First-principles data

We ran r2SCAN+rVV10 with HSE06 band edges on P63/mmc C(0001) on Ibam Ba2ZnBi2(110) (remark: this method failed a lab check: a barrier's change between two metals on one substrate) and found that its n-type Schottky barrier is 0.53 eV and its p-type Schottky barrier is -0.49 eV. We ran r2SCAN on SrGe on AlGaSb2(110) and found that its interface energy E_int is -0.34 J/m². We ran r2SCAN+rVV10 on cubic Ir(110) grown on orthorhombic LaCrO3(001) and found that its shortest distance across the interface is 1.95 Å and its interfacial dipole energy is 0.74 eV. When the Al2O3–IrSi3 interface is calculated with r2SCAN (remark: a learned potential made the glass), the work function of the metal surface exposed by separating the interface is 4.720 eV and the unrelaxed W_sep is 1.569 J/m². When cubic PrHg(110) grown on orthorhombic CaSc2O4(100) is calculated with r2SCAN+rVV10, the shortest distance across the interface is 2.40 Å and the interfacial dipole energy is 2.15 eV. When a hexagonal MoSe2(0001)/orthorhombic KAs(010) junction is calculated with r2SCAN+rVV10 with HSE06 band edges, the valence band offset of the film with respect to the substrate is -0.95 eV and the conduction band offset of the film with respect to the substrate is -0.90 eV. When a hexagonal ZrNi3(10-10) contact on rhombohedral TeO3(10-11) is calculated with r2SCAN+rVV10 with HSE06 band edges (remark: this method failed a lab check: a barrier's change between two metals on one substrate), the n-type Schottky barrier is -0.38 eV and the p-type Schottky barrier is 3.53 eV. When cubic AlAs(110) grown on tetragonal Sr4P2O(001) is calculated with r2SCAN+rVV10, the separation work is 0.82 J/m², the shortest distance across the interface is 2.22 Å and the interfacial dipole energy is 1.91 eV.